Calculated properties

Within r²SCAN+rVV10, Sr2LaYSe4 [P2/m] is found to have a field gradient Vzz (La) of -1.18 ×10²¹ V/m², a field gradient's asymmetry (La) of 0.99, a quadrupole coupling size (La) of 5.85 MHz, a highest NQR line (La) of 1.12 MHz, a field gradient Vzz (Y) of -0.53 ×10²¹ V/m² and a field gradient's asymmetry (Y) of 0.43.
hexagonal GST225 was studied in r²SCAN+rVV10, where its field gradient Vzz (Ge) equals -1.98 ×10²¹ V/m², its field gradient's asymmetry (Ge) equals 0.00, its quadrupole coupling size (Ge) equals 9.39 MHz, its highest NQR line (Ge) equals 1.57 MHz, its field gradient Vzz (Sb) equals 2.86 ×10²¹ V/m² and its field gradient's asymmetry (Sb) equals 0.00.
Within r²SCAN+U+rVV10, Cs4Mn3InCl12 [Im-3m, #229] is found to have a field gradient Vzz (Cs) of 1.62 ×10²¹ V/m², a field gradient's asymmetry (Cs) of 0.00, a quadrupole coupling size (Cs) of 0.135 MHz, a highest NQR line (Cs) of 0.029 MHz, a field gradient Vzz (Mn) of -1.97 ×10²¹ V/m² and a field gradient's asymmetry (Mn) of 0.00.
Within DFT-r2SCAN, brannerite-type MgV2O6 [C2/m] is found to have a field gradient Vzz (Mg) of -1.88 ×10²¹ V/m², a field gradient's asymmetry (Mg) of 0.78, a quadrupole coupling size (Mg) of 9.04 MHz, a highest NQR line (Mg) of 2.48 MHz, a field gradient Vzz (V) of 5.59 ×10²¹ V/m² and a field gradient's asymmetry (V) of 0.34.